{"compound": "N2 Ni3", "space_group": "R-3c, rhombohedral", "method": "PBEsol+DMFT", "largest lasting moment of a d shell in the paramagnet [μB]": 0.149, "largest instantaneous moment of a d shell [μB]": 1.163, "mass enhancement of the quasiparticles": 1.396}
{"compound": "CoFe2Si", "space_group": "Fm-3m", "method": "PBEsol+DMFT", "largest lasting moment of a d shell in the paramagnet [μB]": 0.975, "largest instantaneous moment of a d shell [μB]": 1.868, "mass enhancement of the quasiparticles": 2.509}
{"compound": "Co2 Fe1 Ge1", "space_group": "P4/mmm, tetragonal", "system": "biaxially strained by +1.6% in the (001) plane", "method": "PBEsol+DMFT", "largest lasting moment of a d shell in the paramagnet [μB]": 2.479, "largest instantaneous moment of a d shell [μB]": 2.695}
{"compound": "Co2 Ni4 Pd1 Ru1", "space_group": "Pmmm, orthorhombic", "method": "PBEsol+DMFT", "largest lasting moment of a d shell in the paramagnet [μB]": 0.887, "largest instantaneous moment of a d shell [μB]": 1.664, "mass enhancement of the quasiparticles": 2.078}
{"compound": "D022 vanadium trialuminide", "space_group": "I4/mmm, tetragonal", "system": "biaxially strained by -1% in the (110) plane", "method": "PBEsol+DMFT", "largest lasting moment of a d shell in the paramagnet [μB]": 0.146, "largest instantaneous moment of a d shell [μB]": 1.835, "mass enhancement of the quasiparticles": 1.246}
{"compound": "Ba1 Mo1 Se3", "space_group": "P63/mmc, hexagonal", "system": "pressure: 2 GPa", "method": "PBEsol+DMFT", "largest lasting moment of a d shell in the paramagnet [μB]": 1.272, "largest instantaneous moment of a d shell [μB]": 2.101}
{"compound": "Zr3Pd2PtIn3", "space_group": "P-62m", "method": "PBEsol+DMFT", "largest lasting moment of a d shell in the paramagnet [μB]": 0.024, "largest instantaneous moment of a d shell [μB]": 0.802, "mass enhancement of the quasiparticles": 1.006}
{"compound": "Co2 Pt7", "space_group": "P-31m, trigonal", "method": "PBEsol+DMFT", "largest lasting moment of a d shell in the paramagnet [μB]": 1.682, "largest instantaneous moment of a d shell [μB]": 1.932}